DFT results

According to PBE0-D3(BJ), gaseous GaBr3(NMe3) has a d_Ga-Br (central atom-ligand bond) of 2.305 Å, a d_Ga-N (central atom-ligand bond) of 2.073 Å, an intrinsic atomic orbital charge on the central Ga of 0.57 e and a Bader partial charge on the Ga centre of 1.48 e. According to r2SCAN+rVV10, (0001)-oriented wurtzite AlN between shorted (111)-oriented copper electrodes (8 cation planes thick, fcc Cu strained to fit the film, abrupt single-domain model, at the interface that the polarization points away from) (remark: not checked against measurements) has a number of contacts per unit area between film N and electrode Cu atoms of 16.0 per nm², a minimum distance between N in the film and Cu in the electrode of 1.97 Å, an average N–Cu contact length (N in the film, Cu in the electrode) of 2.11 Å, a number of contacts per unit area between film Al and electrode Cu atoms of 24.0 per nm², a minimum distance between Al in the film and Cu in the electrode of 2.62 Å and an average Al–Cu contact length (Al in the film, Cu in the electrode) of 2.82 Å.